Calculated properties

We ran HSE06 on Sr2Au3Sn in R-3m and found that its D(E) averaged from about 0.2 eV below to about 0.2 eV above EF is 0.364 states/eV per atom.
We ran v2-sregTM on TaNb2Rh3 in P4/mmm and found that its D(E) averaged from about 0.2 eV below to about 0.2 eV above EF is 0.811 states/eV per atom.
We ran r2SCAN+rVV10 on Ba₂CoGa in R3m, No. 160 and found that its heat of formation is 0.0 eV per atom.
We ran PBEsol on Zr₂N₂Se in P6₃/mmc, No. 194 ((0001) in-plane biaxial strain of +1%, no out-of-plane cell relaxation) and found that its E_strained − E_unstrained is 3.694 meV atom⁻¹ and its average in-plane stress (tensile positive) is 3.860 GPa.
When Pt₂SnPb in P6̄m2, No. 187 is calculated with MS-B86bl, the atomic volume is 21 Å3/atom.
We ran HSE06 on AuInS₂ in Pmn2₁, No. 31 (remark: doubtful: it includes the strain energy of another functional's geometry) and found that its heat of formation is -0.3 eV per atom.
When Hf₃CN₂ in I4/mmm, No. 139 (with the lattice vectors of Ti₃CN₂) is calculated with vdW-DF-C09, the calculated energy gap is 0.0 eV.
We ran B3PW91 on CuSiPS in R3m, No. 160 and found that its calculated energy gap is 1.4 eV.
When Ca₆Al₂C in C2/m, No. 12 is calculated with PBEsol, the min. optical phonon freq. at Γ (imag. as negative) is -26.77 cm-1.
When MgHgSe2 in Pmn21 is calculated with LDA, the min. optical phonon freq. at Γ (imag. as negative) is 24.52 cm-1.
We ran r²SCAN on TiSiC₂ in P4̄m2, No. 115 (-1.5% axial strain along [110] at fixed cross-section) and found that its average distance from each atom to its closest neighbor is 1.932 Å, its shortest center-to-vertex distance in the Ti coordination polyhedron is 2.020 Å and its maximum distance from Ti to its first-shell neighbors is 2.020 Å.
When Cd₃MgSe₃Te in P3m1, No. 156 is calculated with r²SCAN, the min. optical phonon freq. at Γ (imag. as negative) is 27.66 cm-1, the average lattice thermal conductivity at room temperature is 5.651 W/(m K), the phonon thermal conductivity κph in the plane normal to c at room temperature is 6.090 W/(m K), the c-axis lattice thermal conductivity at room temperature is 4.772 W/(m K) and the isotropic average of the lattice thermal conductivity tensor at room temperature in the absence of isotopic disorder is 5.778 W/(m K).